* ferroelectric LiNbO3(11-20) surface, 10.3 Å slab: HSE06@PBE electron affinity 3.09 eV; vs experiment: LiNbO3 (R3c): electron affinity = 1.5 eV